An O atom (bonded to 1 Si at 1.54 Å; 0.0 Å from the defect's centre; 0.7 Å into the amorphous SiO2 from the interface) at an O dangling bond (backed by one Si) (charge -1; 0.7 Å into the amorphous SiO2 from the interface) in a stack of SiO2 (amorphous) on MoS2 (monolayer) was studied in r2SCAN ΔSCF on HSE06+D3(BJ) geometries (remark: atoms' shifts narrowly missed their lab check; one small model of the interface), where its O 1s CLS vs. mean BE inside defect-free a-SiO2 equals -5.22 eV. Interstitial La in Al2La (Fd-3m) was studied in r2SCAN meta-GGA (remark: not checked against measurements; its lowest form is La on Al's site plus Al interstitial; a lower path may exist), where its volume of migration equals -9.4 Å^3, its Vineyard prefactor equals 180 THz and its magnitude of the imaginary frequency at the saddle point equals 1.2 THz. Within r2SCAN+rVV10, an isolated Re atom on suspended single-layer h-BN with a V_B defect whose 3 nearest-neighbour atoms are replaced by O (remark: this method missed its lab check; the top is a crossing of two electronic states; a second code binds it more weakly) is found to have an energy at the penetration transition state, referenced to the free atom of 1.47 eV. Within PBE0-D3(BJ)//ωB97X-D3(BJ), the gas-phase dissociation SiMe2I → SiMe2 + I (remark: not checked against measurements) is found to have a bond dissociation energy at 0 K of 2.60 eV. SiMe3F adsorbed on Si(100)-(2×1), with one H on each dimer atom (coverage 0.85 per nm², intact) was studied in r2SCAN+rVV10, where its min. nonbonded d(H···H), adsorbate-surface equals 2.29 Å. Within HSE06 hybrid DFT, Cr_B defect in a freestanding h-BN monolayer (remark: such values missed their lab check) is found to have a (0/+) donor level above the valence band of -0.21 eV, a defect level ε(+1/0) with respect to the vacuum level of -6.78 eV, a (-/0) acceptor level above the valence band of 4.83 eV and a defect level ε(0/-1) with respect to the vacuum level of -1.73 eV. Within r2SCAN+rVV10, polar orthorhombic (Pca21) ZrO2 with Mg on 3.12% of the cation sites and compensating vacancies on 1.56% of the O sites ((001) film at -2% biaxial strain, one quasi-random Zr31MgO63 cell) is found to have a cell volume per cation of 32.98 Å^3, a mean anion polar displacement (fluorite reference) of 0.290 Å and an average in-plane normal stress, (σ1 + σ2)/2, tension positive of -9.4 GPa. Within PBEsol ΔSCF on r2SCAN+rVV10 geometries, an O atom (bonded to Ta of the surface) of reacted N2O (split into N2 (on Ta) and O (on Ta)) on structurally distorted (100)-oriented cubic TaN with a bare surface (adsorbed at a surface density of 0.65 × 10¹⁴ per cm²) (remark: not checked against measurements; the thin slab distorts; the surface is metastable, as it has a lower form; the slab is probably too thin, so it may be 0.4 eV off; other products may be lower) is found to have a ΔBE(O 1s) vs. O bonded to N in N2O(g) (adsorbate-free surface work function Φ added) of -8.23 eV. gaseous Ir(OH)2 (name: dihydroxoiridium) was studied in ωB97M-V//ωB97X-D3(BJ) (remark: a ground state's spin is unsure; spin-contaminated), where its electronic spin-state splitting E_quartet − E_doublet equals 0.00 eV. Within RPBE//r2SCAN+rVV10, the reaction N(g) → N(surface) on N/Cu(111) with 18.2 N atoms nm⁻² adsorbed on the originally clean surface (0.66 nm² surface cell) (remark: r2SCAN+rVV10 missed its lab check; a rebuilt layer, which a real surface needn't reach) is found to have a cumulative average reaction energy up to this coverage, starting from zero of -3.45 eV. gaseous HfMe2 was studied in ωB97M-V//PBE0-D3(BJ), where its multiplicity of the most stable spin state equals 1. A Mg-on-Ti substitution in tetragonal lead titanate was studied in r2SCAN with HSE06 band edges (remark: a further charge may be stable), where its highest thermodynamically stable charge state equals 0.00 e and its lowest stable defect charge state equals -2 e. Within r2SCAN meta-GGA, an In atom (bonded to 4 O; to 5 O without the defect; 2.79 Å from the defect) at an O vacancy holding two H (charge 0; as two H on metals; the missing O was bonded to 3 In and 1 Ga; nearest metals Ga at 1.9 Å, In at 2.3 Å, In at 2.4 Å, In at 2.8 Å and In at 3.6 Å) in amorphous InGaZnO4 with a low mass density of 5.53 g cm⁻³ (remark: such values missed their lab check, which had only other elements; a learned potential made the glass; includes a lasting rearrangement of the glass) is found to have an indium-115 quadrupolar coupling C_Q of -218 MHz and an EFG asymmetry parameter η of 0.71. gaseous VO(NH2) (name: amidooxovanadium) was studied in PBE0-D3(BJ)//ωB97X-D3(BJ) (remark: not checked against measurements), where its VIE equals 7.97 eV, its adiabatic ionisation potential (AIP) equals 7.44 eV, its electron affinity (vertical) equals 1.21 eV, its adiabatic electron affinity equals 1.30 eV and its negative-ion vertical detachment energy equals 1.37 eV. the aqueous cleavage of the Si-O bond of Si(CH3)(OH)2-OSiH3 (a cluster model of a low-k organosilicate) by F⁻ (3 further explicit waters, etchant at 1 mol/L, associative path) was studied in ωB97M-V/SMD//B3LYP-D4 (remark: this method missed its lab check; the change with temperature is unreliable), where its Gibbs free energy of activation ΔG‡ at 80 °C for the greatest climb from the reactants or any previously reached minimum equals 75.9 kJ/mol and its log10 k (Eyring, per bond, k in s⁻¹, 80 °C, 1 M etchant) equals 1.6. An O atom (bonded to 3 In; to 2 In and 1 Zn without the defect; 1.52 Å from the defect) at interstitial H (charge -1; as a hydroxyl; nearest metals Zn at 2.3 Å, In at 2.6 Å, In at 2.8 Å, Zn at 2.9 Å and In at 2.9 Å) in a-InGaZnO (In:Ga:Zn = 5:1:6) was studied in LAK on r2SCAN geometries (remark: such values missed their lab check; a learned potential made the glass; it may ionize in a larger cell; metals trap two of the electrons, and in HSE06 such forms are almost never as stable as charge +1), where its ¹⁷O quadrupole coupling constant (C_Q) equals -2.82 MHz. the aqueous cleavage of the Si-H bond of Si(OSiH3)(SiH3)(OH)-H (a cluster model of silicon with oxygen) by HF (3 further explicit waters, etchant at 1 mol/L, associative path) was studied in PBE0-D3(BJ)/SMD//B3LYP-D4 (remark: this method missed its lab check; the change with temperature is unreliable), where its log10 k (Eyring, per bond, k in s⁻¹, 80 °C, 1 M etchant) equals 1.7. the gas-phase dissociation Nb(NtBu)F⁺ → Nb(NtBu)⁺ + F was studied in ωB97M-V//ωB97X-D3(BJ) (remark: not checked against measurements), where its E_diss at 0 K equals 5.50 eV. Within r2SCAN meta-GGA, interstitial Ti in amorphous TaC (largest-void insertion with ionic relaxation, mean of the per-site values) (remark: this method missed its lab check; a learned potential made the glass; the glass settled further at some sites; other atoms move most in some hops; single hops understate the barrier to diffusion) is found to have an activation energy of the lowest-barrier elementary jump of 2.29 eV and a dissolution energy at the saddle point of the lowest-barrier hop, relative to bulk Ti of 0.14 eV. C in an interstitial position in corundum (alumina) (spin-polarized, total moment 0 μB at charge state +4 and 1 μB at charge state +3, not the lowest-energy structure but a metastable one at charge state +3) was studied in HISS (remark: the same atoms are lower as another defect; an unsure charge correction), where its generalised configuration coordinate offset ΔQ between the +4 and +3 charge states equals 2.79 amu^½ Å and its maximum ionic displacement between the +4 and +3 charge states equals 0.28 Å. perovskite BaTiO3 with 2 Nb for Ti and 1 Ba vacancy in 8 formula units (lowest arrangement found, stress-free, space group Cm) was studied in DFT-LDA (remark: not checked against measurements), where its computed band-gap energy equals 1.71 eV. Within r2SCAN+rVV10, NH3 adsorbed on bare anatase TiO2(101) (coverage 0.86 per nm², intact) is found to have a net charge of the adsorbed species by Bader partitioning of 0.10 e and an adsorbate-induced shift of the vacuum level of -0.76 eV. An N atom (in Cl4H2NSi2; bonded to 2 H and Si; donating an H bond to N) of the adsorbed product of the step N-Si(SiCl3)Cl2* + NH3 → N-Si(SiCl3)Cl(NH2)* + HCl (earlier: Si2Cl6 binds at N-H and loses Cl as HCl; SiCl3 = trichlorosilyl) on β-Si3N4(0001) surface with 6.0 NH2 and 6.0 NH groups per nm² (adsorbed at a surface density of 0.67 × 10¹⁴ per cm²) was studied in r2SCAN ΔSCF on r2SCAN+rVV10 geometries (remark: its lab check passed, but had no case like this; the product may have lower forms), where its EB(N 1s) (adsorbate-free surface E_vac = 0, calibrated to one experimental line) equals 402.49 eV, its N 1s binding energy shift relative to the substrate peak equals 2.07 eV, its N 1s core-level shift excluding final-state screening, relative to the same line of the substrate equals 1.18 eV and its final-state contribution to the N 1s core-level shift relative to the substrate peak equals 0.89 eV. Within r2SCAN-D4/SMD//B3LYP-D4, the aqueous cleavage of the Si-C bond of Si(OH)3-CH=CH2 (a cluster model of a low-k film, as made or after a plasma) by acid hydrolysis with H3O⁺ (1 M etchant, +3 explicit H2O, direct reaction, no adduct formed) (remark: this method missed its lab check; probably too high, as the hydronium must stay beside the bond) is found to have a Gibbs free energy of activation ΔG‡ at 25 °C for the greatest climb from the reactants or any previously reached minimum of 116.5 kJ/mol and a log10 k (Eyring, per bond, k in s⁻¹, 25 °C, 1 M etchant) of -7.6. The reaction H(g) + H* → H2(g) (abstraction by a radical) at a surface N atom on H-covered GaN(000-1) (H on three top atoms in four, 1.05 nm² cell) was studied in r2SCAN+rVV10, where its d(H–H) at the TS (bond formed) equals 0.87 Å, its transition-state interatomic distance of the N–H bond broken in the reaction equals 1.37 Å and its lower bound on the imaginary vibrational wavenumber of the transition state equals 969 cm^-1. GaPdHf (No. 190) (r2SCAN lattice parameters and atomic positions) was studied in LAK + Boltzmann transport with a constant relaxation time (remark: the same calculation in r2SCAN missed its lab check on Hall coefficients for a constant mean free path; so anisotropic that a polycrystal's value can lie far from the mean), where its ordinary low-field Hall coefficient RH for B ∥ a at 295 K (negative for electrons) equals -12.3 ×10⁻¹⁰ m³/C, its 295 K low-field ordinary Hall coefficient (B along c, electrons negative, holes positive) equals -2.68 ×10⁻¹⁰ m³/C and its ordinary RH at 295 K (low-field limit, directional average, negative if electron-like) equals -9.08 ×10⁻¹⁰ m³/C. An O atom (neighbours Ga at 1.87 Å (which has 5 O), In at 2.18 Å (5 O), In at 2.25 Å (6 O), In at 2.30 Å (5 O)) in a-InGaZnO (In:Ga:Zn = 3:1:1) (melt-quench model no. 3, without defects, 1 eV smearing, energy calibration from the experimental ZnO peak position) was studied in r2SCAN with half a core hole (remark: such values missed their lab check; a learned potential made the glass), where its O K-edge XANES onset energy at σ = 0.25 Mb equals 531.94 eV, its centre of gravity of the oxygen K-edge X-ray absorption spectrum over 528–548 eV equals 538.69 eV, its energy of the 1st of 3 peaks in the oxygen K-edge X-ray absorption spectrum equals 535.4 eV, its absorption peak position E_peak at the O K edge (peak 2 of 3) equals 538.5 eV and its photon energy at the 3rd of 3 O K-edge absorption maxima equals 546.8 eV. Within DLPNO-CCSD(T)/CBS//B3LYP-D4 plus ωB97M-V/SMD solvation, HF-induced scission of the Si–O linkage of SiH3-OH in the aqueous phase (3 additional explicit H₂O, etchant at 1 mol L⁻¹, associative reaction path) (remark: this method missed its lab check) is found to have a G_rel of the reactant complex (RC) at 25 °C, with the infinitely separated reactants set to zero of 18.5 kJ/mol, a G(first intermediate, adduct) − G(separated reactants) at 25 °C of 65.0 kJ/mol, a Gibbs free energy change from the separated reactants to the second intermediate, an adduct, at 25 °C of 9.1 kJ/mol and a ΔGPC relative to isolated reactants (T = 25 °C) of 8.2 kJ/mol. Within ωB97X-D3(BJ) (ωB97X-V for some structures), the gas-phase oxidative addition MoCp(CO)(NO) + H2O → MoHCp(OH)(CO)(NO) is found to have an activation entropy at 298 K and 1 bar relative to the separated reactants on the singlet surface of -155.7 J/(mol K) and a vibrational zero-point component of Δ‡H on the singlet PES referenced to the separated reactants of -1.9 kJ/mol. A Cl atom (in Cl2Ti; bonded to Ti, and to Mo of the surface) of reacted TiCl4 (split into Cl2Ti (on Mo and O) and 2 × Cl (on Mo)) on Mo(110), with half a layer of O in threefold hollows (2×1) (coverage 0.89 per nm²) was studied in r2SCAN ΔSCF on r2SCAN+rVV10 geometries (remark: its lab check passed, but had no case like this; other products may be lower), where its binding energy Eb of the chlorine 2p3/2 level with respect to the Fermi energy after calibration to one experimental line equals 199.00 eV. a shorted metal-ferroelectric-metal structure of Pca2_1 Hf0.5Zr0.5O2(001) with Cu(111) as top and bottom electrodes (8-cation-plane slab with ordered cations, fcc Cu epitaxially strained to the slab, atomically abrupt contacts, no domain walls, zero of polarization at cubic fluorite) was studied in PBEsol on r2SCAN+rVV10 geometries (remark: the same calculation in r2SCAN+rVV10 missed its lab check; includes any change in the interface's bonding), where its electron barrier change ΔΦn upon polarization switching (away from the electrode minus toward it) equals -0.42 eV. Within scalar-relativistic r2SCAN, a pair of neutral N atoms in vacuum (best candidate found for the electronic ground state) is found to have a highest occupied molecular orbital energy at a separation of 0.05 Å of -5.05 eV, a highest occupied molecular orbital energy at a separation of 0.07 Å of -5.84 eV, a highest occupied molecular orbital energy at a separation of 0.1 Å of -6.18 eV, a highest occupied molecular orbital energy at a separation of 0.125 Å of -5.43 eV, a highest occupied molecular orbital energy at a separation of 0.15 Å of -4.95 eV and a highest occupied molecular orbital energy at a separation of 0.2 Å of -4.41 eV.